Simulation summary

GaAl2BN4 [I-4, No. 82], (100) facet, 10.6 Å thick film | HSE (remark: doubtful: a missing or small moment may come from starting with too little spin, or none) | calculated energy band gap 0.45 eV